Calculated properties

* Fe4Co3Ni (I4/mmm), on the lattice of Fe4Co3Pt: DFT (PBEsol) total magnetic moment per atom 2.06 Bohr magnetons per atom
* Hg3PI3 (Pm): WC (remark: doubtful: it includes the strain energy of another functional's geometry) ΔHf -0.31 eV/atom
* rhombohedral S (R-3), at 1.5 GPa: DD-r2SCANH calculated min. direct gap 3.538 eV
* Fe5Al6 (Immm), +1% (010) biaxial strain: EAM (force field) average volume per atom 14.7 Å3/atom
* WNb3Se8 (P-6m2): HSE06+D3(BJ) (remark: doubtful: it includes the strain energy of another functional's geometry) ΔHf -0.85 eV/atom
* Co5Al4Ge (P4/mmm): HISS (remark: doubtful) average volume per atom 11.5 Å3/atom
* Sr2Sc2O5 (P4/mmm): SevenNet-0 (machine-learned potential) second-order elastic constant C11 153.1 GPa, second-order elastic constant C12 168.0 GPa, second-order elastic constant C13 59.63 GPa, second-order elastic constant C33 143.1 GPa, second-order elastic constant C44 43.23 GPa
* TiCu2Al (P4/mmm), P4/mmm-ordered, unlike-pair fraction 67%: SevenNet-l3i5 (machine-learned potential) ΔE vs. Fm-3m order 103.2 meV per atom
* KSbI4 (C2/m), (100) in-plane biaxial strain of +1.5%, no out-of-plane cell relaxation: DD-RSH-CAM calculated min. direct gap 2.763 eV
* FeNi3Ag (Cmcm): EAM (force field) (remark: without LO-TO splitting) highest Γ-point phonon frequency 260 cm^-1
* ordered TiGe0.4Si0.6 (P2/m), under 3 GPa: DFT (PBEsol) (remark: doubtful) electronic density of states near the Fermi level (within about 0.2 eV) 0.542 states/eV per atom
* MgPd5Sn (P4/mmm): LAK average volume per atom 18.2 Å3/atom
* SrLi2S2 (I41/amd): HSE06 hybrid DFT density ρ 2.422 g/cc, average nearest-neighbour interatomic distance 2.426 Å, lattice constant a 6.024 Å, c-axis length 12.52 Å, average distance from the S site to its 2 nearest neighbors 2.291 Å
* TiMoGe (Pnma), -1% uniaxial strain parallel to [010]: TASK electronic density of states near the Fermi level (within about 0.4 eV) 0.470 states/eV per atom
* NaCdI3 (R-3), +2% biaxial strain in the (0001) plane: HSE06+BSE BSE refractive index at 589 nm 2.395
* B19 Mg0.5Cd0.5: DFT (PBEsol) electronic density of states near the Fermi level (within about 0.2 eV) 0.290 states/eV per atom, avg. Fermi velocity vF 9.668 10⁵ m/s, VRH shear modulus G 22.08 GPa, Hill-averaged Young's modulus 57.92 GPa, Poisson's ratio (Hill) 0.311, longitudinal acoustic velocity (polycrystalline average) 3.814 km s⁻¹